First-principles data

[r2SCAN meta-GGA] Cu₃AgSn₂S₄Se₂ (space group P1): ΔH_mix relative to Ag₂SnS₂Se (Cmc21) and Cu₂SnS₂Se (Cmc21) = 2.740 meV/atom
[TM] CuAgSnS₂Se (space group P2₁) (remark: doubtful: it includes the strain energy of another functional's geometry): ΔH_mix relative to Ag₂SnS₂Se (Cmc21) and Cu₂SnS₂Se (Cmc21) = -2.168 meV/atom